First-principles data

| Formula | System | Functional | Remark | Result |
|---|---|---|---|---|
| Ge dangling bond (backed by two O and one Ge) with P in place of the Ge near the interface of GeO2 on Ge(001) (model 2) | z = 1.2 Å into amorphous GeO2, with z = 0 at interface 1 | TASK | one site in one model; a metastable level in HSE06; the defect moves or rebonds away from this site; its depth differs with its charge; the same calculation in HSE06 missed its lab check | transition level above valence band of Ge (+2/+1) 0.17 eV |
| hydroxylated (-111) surface of monoclinic HfO2 (2.3 terminal OH/nm², 2.3 bridging OH/nm², 2.3 H2O/nm²) | intact adsorbed RuO4, adsorbed at an areal density of 0.76/nm² | r2SCAN on r2SCAN+rVV10 geometries | a bond of the surface opens | shift of the vacuum level by the adsorbate (relative to the adsorbate-free surface) 0.22 eV |